Relaxed structures from a DFT study of these cases:
- MoCl5 adsorbed on bare Ru(10-10)
- the reaction MoCl5 → MoCl4* + Cl* on bare Ru(10-10)

They can include metastable forms and reference structures, such as a clean host or a free molecule. Learned potentials proposed many of the starting structures, and made any amorphous part.

A slab (Cl5MoRu64, net moment 0.6 μB), relaxed in r2SCAN+rVV10 with the first 32 atoms held:
70
Lattice="10.788 0 0 -5.394 8.5036 0 0 0 27.5" pbc="T T F"
Ru 0 1.063 6
Ru 2.697 1.063 6
Ru 5.394 1.063 6
Ru 8.091 1.063 6
Ru -2.697 5.315 6
Ru 0 5.315 6
Ru 2.697 5.315 6
Ru 5.394 5.315 6
Ru -1.348 3.189 6.779
Ru 1.348 3.189 6.779
Ru 4.045 3.189 6.779
Ru 6.743 3.189 6.779
Ru -4.045 7.441 6.779
Ru -1.348 7.441 6.779
Ru 1.348 7.441 6.779
Ru 4.045 7.441 6.779
Ru 1.348 1.063 8.336
Ru 4.045 1.063 8.336
Ru 6.743 1.063 8.336
Ru 9.44 1.063 8.336
Ru -1.348 5.315 8.336
Ru 1.348 5.315 8.336
Ru 4.045 5.315 8.336
Ru 6.743 5.315 8.336
Ru 0 3.189 9.114
Ru 2.697 3.189 9.114
Ru 5.394 3.189 9.114
Ru 8.091 3.189 9.114
Ru -2.697 7.441 9.114
Ru 0 7.441 9.114
Ru 2.697 7.441 9.114
Ru 5.394 7.441 9.114
Ru -0.001 1.059 10.704
Ru 2.697 1.064 10.701
Ru 5.396 1.066 10.704
Ru 8.091 1.063 10.703
Ru -2.684 5.317 10.672
Ru 0 5.315 10.716
Ru 2.684 5.313 10.672
Ru 5.394 5.315 10.714
Ru -1.339 3.195 11.46
Ru 1.348 3.188 11.469
Ru 4.041 3.197 11.486
Ru 6.747 3.204 11.492
Ru -4.041 7.433 11.487
Ru -1.349 7.442 11.468
Ru 1.338 7.435 11.461
Ru 4.041 7.427 11.492
Ru 6.739 1.039 12.982
Ru 1.342 1.076 12.995
Ru 4.053 1.052 12.995
Ru 9.443 1.088 12.982
Ru -1.362 5.313 12.994
Ru 1.363 5.318 12.994
Ru 4.042 5.301 13.024
Ru 6.745 5.328 13.026
Ru -0.004 3.195 13.695
Ru 5.418 3.217 13.735
Ru 8.112 3.175 13.72
Ru 0.004 7.434 13.694
Ru 5.371 7.412 13.734
Ru 2.676 7.454 13.72
Ru 2.696 3.151 13.765
Ru -2.696 7.479 13.764
Mo 5.393 5.314 15.402
Cl 6.817 3.263 15.761
Cl 3.972 7.367 15.76
Cl 3.298 3.951 15.881
Cl -3.303 6.683 15.881
Cl 5.392 5.313 17.777

A slab (Cl5MoRu64, net moment 0.6 μB), relaxed in r2SCAN+rVV10 with the first 32 atoms held:
70
Lattice="10.788 0 0 -5.394 8.5036 0 0 0 27.5" pbc="T T F"
Ru 0 1.063 6
Ru 2.697 1.063 6
Ru 5.394 1.063 6
Ru 8.091 1.063 6
Ru -2.697 5.315 6
Ru 0 5.315 6
Ru 2.697 5.315 6
Ru 5.394 5.315 6
Ru -1.348 3.189 6.779
Ru 1.348 3.189 6.779
Ru 4.045 3.189 6.779
Ru 6.743 3.189 6.779
Ru -4.045 7.441 6.779
Ru -1.348 7.441 6.779
Ru 1.348 7.441 6.779
Ru 4.045 7.441 6.779
Ru 1.348 1.063 8.336
Ru 4.045 1.063 8.336
Ru 6.743 1.063 8.336
Ru 9.44 1.063 8.336
Ru -1.348 5.315 8.336
Ru 1.348 5.315 8.336
Ru 4.045 5.315 8.336
Ru 6.743 5.315 8.336
Ru 0 3.189 9.114
Ru 2.697 3.189 9.114
Ru 5.394 3.189 9.114
Ru 8.091 3.189 9.114
Ru -2.697 7.441 9.114
Ru 0 7.441 9.114
Ru 2.697 7.441 9.114
Ru 5.394 7.441 9.114
Ru 0 1.063 10.701
Ru 2.698 1.067 10.704
Ru 5.394 1.063 10.704
Ru 8.089 1.06 10.704
Ru -2.697 5.315 10.716
Ru -0.013 5.313 10.672
Ru 2.697 5.315 10.714
Ru 5.407 5.317 10.671
Ru -1.348 3.188 11.469
Ru 1.343 3.197 11.487
Ru 4.05 3.203 11.492
Ru 6.753 3.196 11.46
Ru -4.046 7.442 11.469
Ru -1.358 7.434 11.46
Ru 1.344 7.427 11.492
Ru 4.05 7.433 11.486
Ru 4.042 1.039 12.982
Ru 1.356 1.051 12.995
Ru 6.746 1.087 12.982
Ru 9.433 1.074 12.995
Ru -1.334 5.318 12.994
Ru 1.346 5.302 13.025
Ru 4.048 5.329 13.025
Ru 6.728 5.313 12.994
Ru 2.721 3.218 13.735
Ru 5.415 3.175 13.719
Ru 8.087 3.196 13.695
Ru -2.693 7.435 13.695
Ru 2.674 7.413 13.735
Ru -0.021 7.454 13.72
Ru -0.002 3.15 13.765
Ru 5.394 7.48 13.766
Mo 2.699 5.316 15.402
Cl 4.121 3.263 15.76
Cl 1.277 7.368 15.76
Cl 0.604 3.951 15.881
Cl 4.794 6.68 15.883
Cl 2.7 5.316 17.776

A slab (Cl5MoRu64, net moment 0.7 μB), relaxed in r2SCAN+rVV10 with the first 32 atoms held:
70
Lattice="10.788 0 0 -5.394 8.5036 0 0 0 27.5" pbc="T T F"
Ru 0 1.063 6
Ru 2.697 1.063 6
Ru 5.394 1.063 6
Ru 8.091 1.063 6
Ru -2.697 5.315 6
Ru 0 5.315 6
Ru 2.697 5.315 6
Ru 5.394 5.315 6
Ru -1.348 3.189 6.779
Ru 1.348 3.189 6.779
Ru 4.045 3.189 6.779
Ru 6.743 3.189 6.779
Ru -4.045 7.441 6.779
Ru -1.348 7.441 6.779
Ru 1.348 7.441 6.779
Ru 4.045 7.441 6.779
Ru 1.348 1.063 8.336
Ru 4.045 1.063 8.336
Ru 6.743 1.063 8.336
Ru 9.44 1.063 8.336
Ru -1.348 5.315 8.336
Ru 1.348 5.315 8.336
Ru 4.045 5.315 8.336
Ru 6.743 5.315 8.336
Ru 0 3.189 9.114
Ru 2.697 3.189 9.114
Ru 5.394 3.189 9.114
Ru 8.091 3.189 9.114
Ru -2.697 7.441 9.114
Ru 0 7.441 9.114
Ru 2.697 7.441 9.114
Ru 5.394 7.441 9.114
Ru 0.002 1.064 10.699
Ru 2.701 1.073 10.701
Ru 5.39 1.072 10.701
Ru 8.089 1.065 10.699
Ru -2.703 5.318 10.713
Ru 0.006 5.318 10.713
Ru 2.698 5.313 10.697
Ru 5.393 5.313 10.696
Ru -1.348 3.172 11.502
Ru 1.352 3.184 11.472
Ru 4.046 3.202 11.468
Ru 6.739 3.184 11.472
Ru -4.049 7.434 11.471
Ru -1.349 7.438 11.483
Ru 1.352 7.435 11.472
Ru 4.045 7.431 11.47
Ru 1.341 1.04 12.989
Ru 6.749 1.043 12.99
Ru 9.439 1.014 12.996
Ru 4.045 1.082 12.997
Ru -1.348 5.305 13.016
Ru 1.325 5.306 12.99
Ru 4.044 5.315 13.004
Ru 6.765 5.305 12.99
Ru -0.002 3.184 13.694
Ru 8.093 3.184 13.693
Ru -2.681 7.456 13.682
Ru -0.016 7.454 13.681
Ru 2.662 7.482 13.748
Ru 2.696 3.211 13.761
Ru 5.396 3.215 13.764
Ru 5.427 7.479 13.75
Mo 4.023 4.627 15.664
Cl 2.274 6.447 15.806
Cl 5.765 6.447 15.816
Cl 5.744 2.948 16.06
Cl 2.286 2.952 16.05
Cl 4.013 4.957 18.005

A slab (Cl5MoRu64, net moment 0.6 μB), relaxed in r2SCAN+rVV10 with the first 32 atoms held:
70
Lattice="10.788 0 0 -5.394 8.5036 0 0 0 27.5" pbc="T T F"
Ru 0 1.063 6
Ru 2.697 1.063 6
Ru 5.394 1.063 6
Ru 8.091 1.063 6
Ru -2.697 5.315 6
Ru 0 5.315 6
Ru 2.697 5.315 6
Ru 5.394 5.315 6
Ru -1.348 3.189 6.779
Ru 1.348 3.189 6.779
Ru 4.045 3.189 6.779
Ru 6.743 3.189 6.779
Ru -4.045 7.441 6.779
Ru -1.348 7.441 6.779
Ru 1.348 7.441 6.779
Ru 4.045 7.441 6.779
Ru 1.348 1.063 8.336
Ru 4.045 1.063 8.336
Ru 6.743 1.063 8.336
Ru 9.44 1.063 8.336
Ru -1.348 5.315 8.336
Ru 1.348 5.315 8.336
Ru 4.045 5.315 8.336
Ru 6.743 5.315 8.336
Ru 0 3.189 9.114
Ru 2.697 3.189 9.114
Ru 5.394 3.189 9.114
Ru 8.091 3.189 9.114
Ru -2.697 7.441 9.114
Ru 0 7.441 9.114
Ru 2.697 7.441 9.114
Ru 5.394 7.441 9.114
Ru 0 1.063 10.701
Ru 2.699 1.066 10.704
Ru 5.394 1.063 10.703
Ru 8.089 1.06 10.704
Ru -2.697 5.315 10.716
Ru -0.013 5.313 10.672
Ru 2.697 5.315 10.714
Ru 5.407 5.317 10.672
Ru -1.348 3.188 11.469
Ru 1.344 3.197 11.486
Ru 4.05 3.203 11.493
Ru 6.752 3.196 11.46
Ru -4.045 7.442 11.469
Ru -1.359 7.434 11.46
Ru 1.344 7.427 11.492
Ru 4.05 7.433 11.487
Ru 4.042 1.039 12.982
Ru 1.355 1.053 12.994
Ru 6.746 1.088 12.982
Ru 9.432 1.076 12.994
Ru -1.334 5.318 12.995
Ru 1.346 5.301 13.026
Ru 4.049 5.329 13.024
Ru 6.728 5.313 12.993
Ru 2.721 3.216 13.734
Ru 5.415 3.176 13.72
Ru 8.087 3.196 13.695
Ru -2.693 7.435 13.695
Ru 2.673 7.413 13.735
Ru -0.021 7.454 13.72
Ru 0 3.149 13.765
Ru 5.396 7.479 13.765
Mo 2.695 5.315 15.402
Cl 4.117 3.262 15.759
Cl 1.273 7.368 15.76
Cl 0.595 3.954 15.881
Cl 4.79 6.68 15.88
Cl 2.695 5.313 17.775

A slab (Cl5MoRu64, net moment 0.3 μB), relaxed in r2SCAN+rVV10 with the first 32 atoms held:
70
Lattice="10.788 0 0 -5.394 8.5036 0 0 0 27.5" pbc="T T F"
Ru 0 1.063 6
Ru 2.697 1.063 6
Ru 5.394 1.063 6
Ru 8.091 1.063 6
Ru -2.697 5.315 6
Ru 0 5.315 6
Ru 2.697 5.315 6
Ru 5.394 5.315 6
Ru -1.348 3.189 6.779
Ru 1.348 3.189 6.779
Ru 4.045 3.189 6.779
Ru 6.743 3.189 6.779
Ru -4.045 7.441 6.779
Ru -1.348 7.441 6.779
Ru 1.348 7.441 6.779
Ru 4.045 7.441 6.779
Ru 1.348 1.063 8.336
Ru 4.045 1.063 8.336
Ru 6.743 1.063 8.336
Ru 9.44 1.063 8.336
Ru -1.348 5.315 8.336
Ru 1.348 5.315 8.336
Ru 4.045 5.315 8.336
Ru 6.743 5.315 8.336
Ru 0 3.189 9.114
Ru 2.697 3.189 9.114
Ru 5.394 3.189 9.114
Ru 8.091 3.189 9.114
Ru -2.697 7.441 9.114
Ru 0 7.441 9.114
Ru 2.697 7.441 9.114
Ru 5.394 7.441 9.114
Ru -0.002 1.065 10.703
Ru 2.695 1.069 10.705
Ru 5.392 1.062 10.703
Ru 8.089 1.057 10.706
Ru -2.698 5.315 10.715
Ru -0.013 5.315 10.675
Ru 2.701 5.315 10.714
Ru 5.409 5.315 10.67
Ru -1.356 3.191 11.463
Ru 1.347 3.203 11.501
Ru 4.051 3.202 11.483
Ru 6.748 3.193 11.458
Ru -4.039 7.437 11.458
Ru -1.357 7.438 11.463
Ru 1.347 7.427 11.501
Ru 4.052 7.428 11.483
Ru 1.348 1.033 12.988
Ru 4.031 1.061 12.99
Ru 6.742 1.093 12.987
Ru 9.425 1.065 12.99
Ru -1.329 5.315 12.996
Ru 1.351 5.315 13.041
Ru 4.059 5.315 13.022
Ru 6.731 5.315 12.991
Ru -0.023 3.173 13.729
Ru 2.686 3.218 13.749
Ru 5.401 3.152 13.749
Ru 8.1 3.194 13.691
Ru -2.688 7.435 13.691
Ru 2.687 7.409 13.75
Ru -0.024 7.457 13.728
Ru 5.402 7.477 13.747
Mo 2.83 5.313 15.405
Cl 1.214 3.393 15.777
Cl 1.209 7.229 15.777
Cl 4.697 3.672 15.911
Cl 4.68 6.972 15.908
Cl 2.772 5.312 17.78

A slab (Cl5MoRu64, net moment 0.6 μB), relaxed in r2SCAN+rVV10 with the first 32 atoms held:
70
Lattice="10.788 0 0 -5.394 8.5036 0 0 0 27.5" pbc="T T F"
Ru 0 1.063 6
Ru 2.697 1.063 6
Ru 5.394 1.063 6
Ru 8.091 1.063 6
Ru -2.697 5.315 6
Ru 0 5.315 6
Ru 2.697 5.315 6
Ru 5.394 5.315 6
Ru -1.348 3.189 6.779
Ru 1.348 3.189 6.779
Ru 4.045 3.189 6.779
Ru 6.743 3.189 6.779
Ru -4.045 7.441 6.779
Ru -1.348 7.441 6.779
Ru 1.348 7.441 6.779
Ru 4.045 7.441 6.779
Ru 1.348 1.063 8.336
Ru 4.045 1.063 8.336
Ru 6.743 1.063 8.336
Ru 9.44 1.063 8.336
Ru -1.348 5.315 8.336
Ru 1.348 5.315 8.336
Ru 4.045 5.315 8.336
Ru 6.743 5.315 8.336
Ru 0 3.189 9.114
Ru 2.697 3.189 9.114
Ru 5.394 3.189 9.114
Ru 8.091 3.189 9.114
Ru -2.697 7.441 9.114
Ru 0 7.441 9.114
Ru 2.697 7.441 9.114
Ru 5.394 7.441 9.114
Ru -0.002 1.061 10.699
Ru 2.698 1.061 10.7
Ru 5.398 1.054 10.701
Ru 8.086 1.054 10.701
Ru -2.691 5.311 10.712
Ru 0.002 5.316 10.695
Ru 2.696 5.316 10.697
Ru 5.389 5.312 10.713
Ru -1.345 3.195 11.471
Ru 1.348 3.198 11.469
Ru 4.042 3.195 11.472
Ru 6.742 3.192 11.484
Ru -1.345 7.446 11.473
Ru 1.348 7.428 11.468
Ru 4.04 7.446 11.472
Ru -4.046 7.458 11.503
Ru 6.741 1.045 12.998
Ru 1.348 1.113 12.995
Ru 4.041 1.082 12.991
Ru 9.448 1.088 12.989
Ru -1.371 5.325 12.989
Ru 1.35 5.315 13.002
Ru 4.069 5.325 12.99
Ru 6.743 5.325 13.015
Ru 2.73 3.149 13.744
Ru 5.409 3.177 13.682
Ru 8.075 3.174 13.682
Ru -2.699 7.446 13.694
Ru 5.395 7.446 13.693
Ru -0.033 3.152 13.752
Ru -0.001 7.41 13.768
Ru 2.699 7.423 13.758
Mo 1.395 5.993 15.666
Cl -0.333 4.165 15.83
Cl 3.154 4.177 15.801
Cl 3.13 7.676 16.043
Cl -0.331 7.661 16.067
Cl 1.419 5.667 18.008

A slab (Cl5MoRu64, net moment 0.5 μB), relaxed in r2SCAN+rVV10 with the first 32 atoms held:
70
Lattice="10.788 0 0 -5.394 8.5036 0 0 0 27.5" pbc="T T F"
Ru 0 1.063 6
Ru 2.697 1.063 6
Ru 5.394 1.063 6
Ru 8.091 1.063 6
Ru -2.697 5.315 6
Ru 0 5.315 6
Ru 2.697 5.315 6
Ru 5.394 5.315 6
Ru -1.349 3.189 6.779
Ru 1.349 3.189 6.779
Ru 4.046 3.189 6.779
Ru 6.743 3.189 6.779
Ru -4.045 7.441 6.779
Ru -1.348 7.441 6.779
Ru 1.349 7.441 6.779
Ru 4.046 7.441 6.779
Ru 1.349 1.063 8.336
Ru 4.045 1.063 8.336
Ru 6.743 1.063 8.336
Ru 9.44 1.063 8.336
Ru -1.349 5.315 8.336
Ru 1.349 5.315 8.336
Ru 4.046 5.315 8.336
Ru 6.743 5.315 8.336
Ru 0 3.189 9.114
Ru 2.697 3.189 9.114
Ru 5.394 3.189 9.114
Ru 8.091 3.189 9.114
Ru -2.697 7.441 9.114
Ru 0 7.441 9.114
Ru 2.697 7.441 9.114
Ru 5.394 7.441 9.114
Ru -0.012 1.069 10.668
Ru 2.698 1.06 10.704
Ru 5.408 1.056 10.67
Ru 8.089 1.06 10.707
Ru -2.689 5.318 10.705
Ru 0.003 5.319 10.719
Ru 2.693 5.32 10.709
Ru 5.387 5.317 10.702
Ru -1.345 3.182 11.471
Ru 1.337 3.191 11.494
Ru 4.049 3.171 11.478
Ru 6.745 3.179 11.463
Ru -4.049 7.448 11.485
Ru -1.337 7.445 11.503
Ru 1.344 7.444 11.486
Ru 4.046 7.452 11.464
Ru 4.037 1.036 13.021
Ru 1.349 1.072 13.005
Ru 6.723 1.068 12.992
Ru 9.46 1.052 12.989
Ru -1.363 5.29 13.002
Ru 1.342 5.328 13.022
Ru 4.079 5.337 12.963
Ru 6.744 5.286 12.985
Ru 2.718 3.188 13.684
Ru 5.415 3.198 13.72
Ru 8.079 3.184 13.69
Ru -2.73 7.443 13.723
Ru 5.395 7.422 13.721
Ru 2.721 7.516 13.73
Ru -0.037 3.175 13.774
Ru 0.002 7.465 13.845
Mo 2.632 1.107 15.271
Cl 1.565 6.13 15.33
Cl 4.025 3.104 15.797
Cl -4.112 7.591 15.819
Cl 0.659 2.44 15.984
Cl -0.844 8.317 16.015
